Calculated properties

crystal; case; theory; remark; ¹⁷O QCC (C_Q) [MHz]
InGaZnO₄ in the amorphous state; "O atom (bonded to 3 Ga and 1 Zn; 3.19 Å from the defect) at an O vacancy holding one H (charge -1; as H on metal; the missing O was bonded to 2 In and 1 Zn; nearest metals In at 2.0 Å, In at 2.1 Å, Zn at 2.4 Å, Ga at 2.8 Å and Ga at 2.9 Å)"; HSE06 on r2SCAN geometries; "such values missed their lab check; a learned potential made the glass; metals trap two of the electrons, and in HSE06 such forms are almost never as stable as charge +1"; 3.47